Simulation summary

Task: estimate the PBEsol result for NbTaC2 (11-20) (No. 187) (film 4.5 angstroms in thickness).
Answer: γ_surf 2.84 J m⁻²

Q: What does PET-MAD-S 1.6 (machine-learned potential) give for MoZrN2 (11-20) (No. 187) (film 6.0 angstroms in thickness)?
A: The γ_surf is 1.84 J m⁻².

Task: estimate the PBEsol result for Al3NiRu2 (100) (No. 65) (film 6.2 angstroms in thickness).
Answer: γ_surf 2.49 J m⁻²

Task: estimate the PET-OMAD-S (machine-learned potential) result for MoVN2 (10-10) (No. 164) (film 4.8 angstroms in thickness).
Answer: γ_surf 2.00 J m⁻²

Task: estimate the PBE+D3 result for the (010) surface of Ga2AlAs3 (Imm2) (18.1 Å film) (remark: doubtful: it includes the strain energy of another functional's geometry).
Answer: γ_surf 0.76 J m⁻²

Task: estimate the PET-OMat-S (machine-learned potential) result for the (010) facet of lanthanum tantalate (LaTaO4) (No. 13) (film 5.7 angstroms in thickness).
Answer: γ_surf 0.48 J m⁻²

Q: What does PBE give for PdTiGe (10-10) (No. 189) (film 3.8 angstroms in thickness)?
A: The γ_surf is 1.59 J m⁻².

Task: estimate the SevenNet-l3i5 (machine-learned potential) result for the (001) facet of rhodium dioxide (RhO2) (No. 136) (film 9.3 angstroms in thickness).
Answer: γ_surf 1.58 J m⁻²

Task: estimate the PBE result for RbCsH2 (11-20) (No. 166) (film 6.6 angstroms in thickness).
Answer: γ_surf 0.23 J m⁻²

Task: estimate the RPBE result for the (110) facet of zircon (ZrSiO4) (film 9.4 angstroms in thickness) (remark: doubtful: it includes the strain energy of another functional's geometry).
Answer: γ_surf 0.99 J m⁻²

Q: What does r2SCAN give for orthorhombic perovskite scandium aluminate (001) (film 5.0 angstroms in thickness) (remark: doubtful: it includes the strain energy of another functional's geometry)?
A: The γ_surf is 1.87 J m⁻².

Task: estimate the PW91 result for C11b niobium disilicide (001) (No. 139) (film 16.3 angstroms in thickness).
Answer: γ_surf 1.58 J m⁻²

Task: estimate the CHGNet 0.3.0 (machine-learned potential) result for Nb2AsP (010) (No. 44) (film 5.1 angstroms in thickness).
Answer: γ_surf 1.55 J m⁻²

Task: estimate the PBE result for the (010) surface of CrZn2Te3 (Imm2) (13.2 Å film).
Answer: γ_surf 0.22 J m⁻²

Task: estimate the PET-OMat-S (machine-learned potential) result for AuNiMn2 (110) (No. 123) (film 6.3 angstroms in thickness).
Answer: γ_surf 1.36 J m⁻²

Task: estimate the vdW-DF-C09 result for Ag2SrSi2 (100) (No. 139) (film 4.4 angstroms in thickness) (remark: doubtful: it includes the strain energy of another functional's geometry).
Answer: γ_surf 1.33 J m⁻²

Q: What does SevenNet-0 (machine-learned potential) give for the (10-10) surface of wurtzite AlN (P63mc) (13.5 Å film)?
A: The γ_surf is 2.08 J m⁻².

Task: estimate the PBE+D4 result for the (110) surface of B2 KCl (Pm-3m) (16.3 Å film) (remark: doubtful: it includes the strain energy of another functional's geometry).
Answer: γ_surf 0.25 J m⁻²
Experimentally, KCl (Fm-3m) has a surface energy of 0.11 J/m² (298 K).

Task: estimate the PBE result for the (110) surface of Ta3NbC4 (P4/mmm) (9.0 Å film).
Answer: γ_surf 1.55 J m⁻²

Task: estimate the PBE result for MnP-type palladium monosilicide (010) (film 6.9 angstroms in thickness).
Answer: γ_surf 1.31 J m⁻²

Q: What does RPBE give for the (110) surface of CaHfIrZn (F-43m) (7.0 Å film) (remark: doubtful: it includes the strain energy of another functional's geometry)?
A: The γ_surf is 0.98 J m⁻².

Q: What does SevenNet-0 (machine-learned potential) give for the (10-10) surface of wurtzite MgO (P63mc) (5.7 Å film)?
A: The γ_surf is 1.21 J m⁻².
Measurements on MgO (Fm-3m) find a mean surface energy of 1.2 J/m² (298 K).

Q: What does MACE-MPA-0 (machine-learned potential) give for the (10-10) surface of Al5InSb6 (P31m) (6.5 Å film)?
A: The γ_surf is 0.41 J m⁻².

Q: What does r2SCAN give for ZrWSi2 (010) (No. 26) (film 10.0 angstroms in thickness)?
A: The γ_surf is 1.89 J m⁻².